* CsPuIrO6 (C2/m): DFT (r2SCAN) net spin moment 0.1 μ_B/atom
* Zr2Fe3Ni4 (C2/m): DFT (r2SCAN) net spin moment 0.9 μ_B/atom
* LiNp2VO8 (Cmmm): DFT (r2SCAN) net spin moment 0.3 μ_B/atom
* Li4ZnMnO6 (C2): r²SCAN+U net spin moment 0.0 μ_B/atom
* RaCe2S3 (P-3m1): r²SCAN+rVV10 net spin moment 0.0 μ_B/atom
* Hf2VPt (P4/mmm): DFT (r2SCAN) net spin moment 0.5 μ_B/atom
* KCoPO4·H2O (Pc): r²SCAN+U net spin moment 0.0 μ_B/atom
* Sr2PtGa (P2_1/m): DFT (r2SCAN) net spin moment 0.1 μ_B/atom
* Sr3TiIrO7 (I4mm): DFT (r2SCAN) net spin moment 0.1 μ_B/atom
* Fe7RhN2 (Fm-3m): DFT (r2SCAN) net spin moment 2.0 μ_B/atom
* ZrV2Mn3 (P4/mmm): DFT (r2SCAN) net spin moment 0.6 μ_B/atom
* NiAu6Zn (P4/mmm): DFT (r2SCAN) net spin moment 0.0 μ_B/atom
* La2Co2Ga2C (C2/m): DFT (r2SCAN) net spin moment 0.0 μ_B/atom
* Li2PbOsCl8 (P-1): r²SCAN+rVV10 net spin moment 0.0 μ_B/atom
* Ba4RuIr2O10 (Cmc21): DFT (r2SCAN) net spin moment 0.1 μ_B/atom
* CsFe2Se3 (Cmcm): r²SCAN+rVV10 net spin moment 0.0 μ_B/atom